First-principles data

When a silver dopant on an indium site in InTa3 (Pm-3n, #223) (1 in 8) is calculated with DFT (r2SCAN), the cell parameter a is 5.287 Å, the avg. dopant–NN distance (12 neighbors) is 2.952 Å and the relative change in volume per atom is -0.619 %. We ran hybrid DFT (HSE06) on GeSi3 (I-42d, #122) and found that its cell parameter a is 5.494 Å, its cell parameter along the c axis is 10.99 Å, its calculated density is 3.142 g cm⁻³, its mean NN distance is 2.368 Å and its closest contact distance among atoms other than hydrogen is 2.356 Å. When a mercury dopant on a cadmium site (next to 1 S and 3 Se) in Cd2Mg2S3Se (R3m, #160) (1 in 8) is calculated with DFT (r2SCAN), the cell parameter a is 4.126 Å, the cell parameter along the c axis is 40.51 Å, the avg. dopant–NN distance (4 neighbors) is 2.616 Å and the relative change in volume per atom is 0.141 %. We ran DFT-PBEsol on V5Nb (P2/m, #10) and found that its cell parameter a is 4.261 Å, its b lattice parameter is 3.009 Å, its cell parameter along the c axis is 6.774 Å, its calculated density is 7.000 g cm⁻³, its mean NN distance is 2.531 Å and its mean nearest-neighbour (NN) distance of niobium for a coordination number of 14 is 2.822 Å. We ran DFT (r2SCAN) on Rb substituting for Ba in Ba2NiOsO6 (Fm-3m) (1 in 8) and found that its cell parameter a is 8.026 Å, its avg. dopant–NN distance (12 neighbors) is 2.879 Å and its relative change in volume per atom is -0.348 %. When an indium dopant on a germanium site in MnYGeO5 (P-1, #2) (1 in 4) is calculated with hybrid DFT (HSE06), the cell parameter a is 5.435 Å, the b lattice parameter is 5.764 Å, the cell parameter along the c axis is 6.946 Å, the avg. dopant–NN distance (4 neighbors) is 2.033 Å and the relative change in volume per atom is 0.699 %. When PdRhFe2 (P4/mmm, #123) is calculated with DFT-PBEsol, the cell parameter a is 2.700 Å and the cell parameter along the c axis is 7.073 Å. When a bromine dopant on a sulfur site (site 2 of 2) in Cu2MgSiS3Se (Cm, #8) (1 in 12) is calculated with DFT (r2SCAN), the cell parameter a is 7.703 Å, the b lattice parameter is 7.771 Å, the cell parameter along the c axis is 6.537 Å, the avg. dopant–NN distance (4 neighbors) is 2.638 Å and the relative change in volume per atom is 2.527 %.